Computed values

| Compound | Space group | Functional | Result |
|---|---|---|---|
| Zr2MoAu | P4/mmm | WC | DOS near E<sub>F</sub> (about ±0.2 eV) 0.811 states/eV per atom; average Fermi velocity 3.909 10⁵ m/s |
| orthorhombic Mg<sub>2</sub>Rh<sub>3</sub>In | No. 65 | DFT-LDA | DOS near E<sub>F</sub> (about ±0.2 eV) 0.408 states/eV per atom |
| cubic Zr<sub>3</sub>SiC | No. 221 | AM05 | DOS near E<sub>F</sub> (about ±0.2 eV) 0.763 states/eV per atom |
| cubic MgZrPtAg | No. 216 | r2SCAN meta-GGA | DOS near E<sub>F</sub> (about ±0.2 eV) 0.642 states/eV per atom; average Fermi velocity 4.512 10⁵ m/s; VRH shear modulus G 37.24 GPa; Young's modulus E in the Hill approximation 102.1 GPa; elastic stiffness constant C<sub>11</sub> 164.4 GPa; elastic stiffness constant C<sub>12</sub> 115.1 GPa |